- ring-C5 adsorbed on Mo(321), ring-C5: a ring of bare carbon atoms: rev-vdW-DF2 net Bader charge on the adsorbate -2.51 e, work function change on adsorption (one adsorbate per 1.11 nm²) 0.21 eV, highest harmonic wavenumber of the adsorbate 953 cm-1